ordered Zr0.75Ti0.25S2 (space group Amm2), pressure: 4.5 GPa | optB88-vdW | V/N: 19 Å3/atom